Computed values

crystal; space group; functional; energy spacing of the two uppermost valence bands [eV]
Ba2Cd2O2TeSe; P3m1; r2SCAN+rVV10; 0.00
PaRbCs2Se4; P2/m; r2SCAN+rVV10; 0.29
CsCO2F; P21/m; r²SCAN; 0.00
AuYOS; P2221; r²SCAN; 0.00
SnCuEr3S7; P63; r²SCAN; 0.00
C14H20N2NaO2P; Cc; r2SCAN+rVV10; 0.00
C9H6OS; Pc; r2SCAN+rVV10; 0.00
HgFr2Cl4; I4/mmm; r2SCAN+rVV10; 0.21
Cs2Ge2S5; C2/c; r2SCAN+rVV10; 0.00
ThHo3Rb3Te8; R-3m; r2SCAN+rVV10; 0.00
Cd2Mg2RbSb3; Pmmm; r2SCAN+rVV10; 0.01
Cs3BiO4; Imm2; r2SCAN+rVV10; 0.00
AgK2RbF4; Cmcm; r²SCAN; 0.00
Ce2TlK3S6; C2/m; r2SCAN+rVV10; 0.74
SnAs2Se4; R-3m; r2SCAN+rVV10; 0.33
Ag(HF2)F2; Cmcm; r2SCAN+rVV10; 0.00
γ-In2S3; -; r2SCAN+rVV10; 0.17
TiAlCsO4; Imm2; r²SCAN; 0.02
Ba2Zr7O16; R-3; r²SCAN; 0.05
NH4NO3; P-421m; r2SCAN+rVV10; 0.00
Pd3Na4O8; R-3m; r²SCAN; 0.18
FeCa2SrH8; P-3m1; r²SCAN; 0.00
CdRbCsGe; Amm2; r²SCAN; 0.53
SrSiO3; Pm-3m; r²SCAN; 0.00